First-principles data

compound, symmetry, theory, volume [A^3/atom]
tetragonal SnNiPF, "P4/mmm, No. 123", LDA+U, 16.3
Ga4Al4N7As, Pm, PET-OMat-S (machine-learned potential), 12.4